compound & space group & functional & formation energy referenced to the P63mc phases of ZnO and ZnS [meV atom⁻¹] \\
\hline
Zn2SO & Pmc21 & PET-MAD-S 1.6 (machine-learned potential) & 74.39 \\
Zn4S3O & P63mc & HSE & 52.72 \\